DFT results

We ran r2SCAN+D3(BJ) on tetragonal CHN in I4mm, tetragonal (under 2 GPa pressure) (remark: without LO-TO splitting) and found that its highest zone-center phonon is 3188 cm⁻¹.
When TiTl2FCl4 in P4/mmm, tetragonal is calculated with SevenNet-l3i5 (machine-learned potential) (remark: without LO-TO splitting), the highest zone-center phonon is 408 cm⁻¹.